{"compound": "Si-terminated fluorite CoSi2(111) with one surface Si vacancy per cell", "system": "(Co) subsurface layer 0.77 Å below the top layer as cut, in-plane cell area 147 Å²", "method": "DFT (r2SCAN)", "remark": "not checked against measurements", "k∥-conserving fraction of electron reflection": 0.61, "electron band-switching probability on reflection": 0.48}
{"compound": "gas-phase reaction Co(acac)(C2H4)2 → Co(acac)(C2H4) + C2H4", "system": "acac: acetylacetonato", "method": "a collision-limit estimate on r2SCAN-D4//PBE0-D3(BJ)", "remark": "not checked against measurements; a ground state's spin is unsure", "log10 of an upper bound on the high-pressure rate constant in s⁻¹ at 200 °C": 10.8, "log10 of an upper bound on the high-pressure rate constant in s⁻¹ at 300 °C": 12.1, "log10 of an upper bound on the high-pressure rate constant in s⁻¹ at 400 °C": 13.0}
{"compound": "a-InZnO (In:Zn = 1:5)", "system": "Zn atom (bonded to 4 O; 2.39 Å from the defect) at interstitial H (charge +1; as a hydroxyl; nearest metals Zn at 2.4 Å, In at 2.8 Å, Zn at 2.8 Å, Zn at 2.8 Å and In at 2.9 Å)", "method": "LAK on r2SCAN geometries", "remark": "such values missed their lab check; a learned potential made the glass; includes a lasting rearrangement of the glass", "QCC C_Q for Zn-67 [MHz]": 19.0}
{"compound": "InGaZnO4", "space_group": "P2/m", "system": "Au replacing Ga (Au_Ga), Ga and Zn ordered in rows, charge +1, spin 1/2, about Cs symmetry, nucleus: O with 1 Au at 1.98 Å and 3 In at 2.22 to 2.39 Å, 3.1 Å from the atom with the most spin", "method": "r2SCAN on HSE06 geometries", "remark": "in a test radical the isotropic part was over 25% off the all-electron value", "Fermi contact hyperfine coupling a_iso of ¹⁷O [MHz]": -3.01, "axial component of the ¹⁷O hyperfine tensor, (A∥ − A_iso)/2 [MHz]": -4.11}
{"compound": "formation of cyclo[C(CH2CH3)(SiCl)CHCHCHCH]* and Cl* from cyclo[C(CH2CH3)(SiCl2)CHCHCHCH]* on the NiSi(111) facet with Ni/Si termination", "method": "harmonic transition-state theory on RPBE//rev-vdW-DF2", "remark": "the saddle has no imaginary mode on a rigid slab; the barrier may be too low, as DFT didn't follow the whole path", "log10(kf/s⁻¹) at 200 °C": 10.5, "log10(kf/s⁻¹) at 300 °C": 10.9, "log10(kf/s⁻¹) at 400 °C": 11.1}
{"compound": "metathesis reaction HfF4 + BH3 → HfHF3 + BH2F in the gas phase", "method": "ωB97X-D3(BJ)", "reacting Hf-F bond length in reactant 1 [Å]": 1.90, "MBO of the reacting Hf–F bond in reactant 1": 0.98, "first reactant's Hirshfeld charge on hafnium [e]": 1.07, "r(B-H) for the reacting bond of reactant 2 [Å]": 1.20, "Mayer bond order in reactant 2 of the B–H bond involved in the reaction": 0.98, "q_Hirshfeld(B) in reactant 2 [e]": 0.18}
{"compound": "gaseous RuH", "system": "name: ruthenium monohydride", "method": "ωB97M-V without VV10//ωB97X-D3(BJ)", "μ_tot [D]": 2.75}
{"compound": "amorphous Al2O3 with 7.2 OH/nm²", "system": "reaction [CH3S]* + MoCl5 → Cl* + [CH3S]MoCl4 at a full inhibitor layer of methanethiol (bound by MeSH + OH* → CH3S* + H2O; 4.5 per nm²), surface cell area 1.11 nm², p = 10 Pa", "method": "transition-state theory on rev-vdW-DF2//r2SCAN+rVV10", "remark": "not checked against measurements; from a constrained structure, not a true saddle; one patch of a glass that a learned potential made; the adsorbed product is only the whole precursor, with a bridging ligand; the products lie above the transition state; the slab has a lower form; with estimated vibrations", "log10(net TOF / s⁻¹) at 250 °C, without competing reactions": 4.1, "log10(net TOF / s⁻¹) at 400 °C, without competing reactions": 4.1, "log10(net TOF / s⁻¹) at 550 °C, without competing reactions": 3.7}